Computed values

| Formula | Symmetry | Theory | Bulk modulus B0 [GPa] |
|---|---|---|---|
| triclinic Ir₂Co₁₃ | P1̄, No. 2 | r²SCAN | 215 |
| orthorhombic Zr₃CBi | Cmcm, No. 63 | r²SCAN | 125 |
| orthorhombic Ni₃Zr₂P₃ | Pnma, No. 62 | r²SCAN | 184 |
| tetragonal BeBa₂N₂ | I4/mmm, No. 139 | r²SCAN | 64 |
| cubic TaAg₃Se₄ | P4̄3m, No. 215 | r²SCAN | 21 |
| cubic InNi₆Y₁₂ | Im3̄, No. 204 | r2SCAN+rVV10 | 62 |
| monoclinic CuCoZr₂Ge₂ | P2₁/m, No. 11 | r²SCAN | 145 |
| LaNi4Ge | Cmmm | r²SCAN | 143 |
| monoclinic Ga₃PdZr₃ | C2/m, No. 12 | r²SCAN | 131 |
| tetragonal Zn₂ZrMg | P4/mmm, No. 123 | r2SCAN+rVV10 | 91 |
| orthorhombic GaHg₂AgS₄ | Pmn2₁, No. 31 | r2SCAN+rVV10 | 64 |
| ScIn2Se4 | R-3m | r²SCAN | 26 |